compound, space group, functional, remark, hole conductivity effective mass (directional harmonic mean) [m0]
O10TiV2W, #31, GGA-PBEsol, doubtful, 2.172